First-principles data

With hybrid DFT (HSE06), we obtain for Hf3S3Se2Te [Cm, No. 8] a computed energy band gap of 0.57 eV. Calculations on a (11-20)-oriented surface of HfTi2MoN4 [P-3m1, No. 164] (thickness t = 7.3 Å) with hybrid DFT (HSE06) yield a computed energy band gap of 0.00 eV.